| Compound | Space group | System | Theory | Remark | Result |
|---|---|---|---|---|---|
| cubic GeTa | P2₁3 | - | MS-B86bl | - | density of states within about 0.2 eV of the Fermi level 0.351 states/eV per atom |
| monoclinic Cs₂Ge₃Te₅ | C2/m | substitutional strontium impurity at the cesium site, 1-in-6 replacement | PET-MAD-S 1.6 (machine-learned potential) | - | substitution energy -0.81 eV |
| trigonal AtFrMnO₆ | P312 | neutral francium self-interstitial, 27-atom supercell | PBEsol | not the ground state | net spin moment of the cell 8 μB; largest spin moment on one atom 2.188 μB |
| hexagonal Mo₃NbS₂Se₆ | P6̄m2 | substitutional iodine impurity at the selenium site (site 3 of 3), 1-in-18 replacement | GAM | - | density of states within about 0.4 eV of the Fermi level 0.368 states/eV per atom |
| ScBi2InO6 | R3 | - | PBEsol | - | elastic constant C13 59.69 GPa; elastic constant C33 130.1 GPa; elastic constant C44 42.81 GPa; Poisson's ratio (Hill average) 0.325 |
| monoclinic BaInZn | C2/m | neutral indium self-interstitial, relative to the pure elements, supercell of 24 atoms | PBEsol | - | defect formation energy 0.35 eV |
| monoclinic CGe₇Si₈ | Pm | - | r²SCAN+D3(BJ) | - | density of states within about 0.4 eV of the Fermi level 0.056 states/eV per atom |
| orthorhombic AgISe₃ | Pmna | substitutional bromine impurity at the selenium site (3-fold site), 1-in-24 replacement | HSE06 | - | calculated widest gap near the Fermi level 1.127 eV; calculated gap between filled and empty levels 1.127 eV; net spin moment of the cell 1 μB; largest spin moment on one atom 0.395 μB |
| cubic CrMn₂Si | Fm3̄m | substitutional titanium impurity at the manganese site, 1-in-16 replacement | HSE06 | - | density of states within about 0.4 eV of the Fermi level 0.323 states/eV per atom |
| tetragonal FPRuSr (100) surface | P4/nmm | film thickness 10.0 Å | vdW-DF3-opt1 | - | work function 3.75 eV |
| W2SeTe3 | Pm | - | LDA | doubtful: it includes the strain energy of another functional's geometry | energy of formation -0.21 eV/atom |
| Mg2Zn2S3Se | R3m | Al substituting for Zn (next to 4 S), 1 in 8 | PET-OMat-S (machine-learned potential) | - | substitution energy 0.19 eV |
| Li2PbGeS3Se | Cm | neutral Ge-on-Pb antisite, 32-atom cell, from the pure elements | r2SCAN | - | defect formation energy 1.44 eV |
| scheelite-type praseodymium arsenate (001) surface | - | film thickness 5.7 Å | PBEsol+U | - | largest spin moment on one atom 1.914 μB |
| YScCTe | P63mc | - | PET-OMAD-S (machine-learned potential) | - | volume 19.6 Å³/atom |
| monoclinic Cl₄MgTl₂ | C2/m | - | r2SCAN | - | volume 26.7 Å³/atom |
| orthorhombic As₂In₃Sb | Pmm2 | neutral antimony on the indium site (site 3 of 4), 24-atom supercell | SCAN | - | calculated gap between filled and empty levels 0.000 eV |
| cubic CoHfInNi | F4̄3m | - | HSE06 | - | density of states within about 0.4 eV of the Fermi level 0.147 states/eV per atom; spin polarisation near the Fermi level 80.50 %; largest spin moment on one atom 1.787 μB |
| MgSc2MnO6 | R-3 | (11-20) surface, 10.5 Å film | r2SCAN | - | net moment 0.30 μB/atom |
| tetragonal AgPd₂V | P4/mmm | substitutional platinum impurity at the palladium site, 1-in-16 replacement | PET-OMat-S (machine-learned potential) | - | substitution energy -0.44 eV |
| triclinic ScPS₄ (scandium thiophosphate) | P1̄ | - | vdW-DF2 | - | energy of formation -1.06 eV/atom |
| cubic FeSi (iron monosilicide) | Pm3̄m | substitutional bismuth impurity at the silicon site, 1-in-16 replacement | r2SCAN | - | lattice constant a 2.772 Å; mean distance from the doped site to its 8 nearest neighbours 2.501 Å; change in volume per atom 4.952 % |
| chalcopyrite copper gallium sulfide | I4̄2d | substitutional ruthenium impurity at the copper site, 1-in-10 replacement | rMS-RPBEl | - | net spin moment of the cell 3 μB; largest spin moment on one atom 1.892 μB |
| monoclinic Ag₅MgPd₆ | C2/m | neutral missing silver atom (site 1 of 3), 36-atom supercell | HSEsol | - | density of states within about 0.4 eV of the Fermi level 0.294 states/eV per atom |